Within DFT (r2SCAN), S substituting for O in Ba2MnWO6 (I4/mmm) (1 in 18) (remark: not the ground state) is found to have a computed largest gap near E_F of 0.702 eV and a computed energy gap between occupied and unoccupied states of 0.702 eV.